Computed values

TlIn2(BO3)3 (C2/c)
functional: r2SCAN+rVV10
energy of the next band above the CBM at the same k-point, relative to the CBM: 1.01 eV
minimum VB1–VB2 splitting over states near the VBM: 0.00 eV
effective hole mass mh* along the direction of smallest mass: 1.36 mₑ
maximum eigenvalue of the hole effective-mass tensor: 4.04 mₑ
absolute VBM offset between spin channels: 0.00 eV
splitting between the top two valence bands at the VBM: 0.17 eV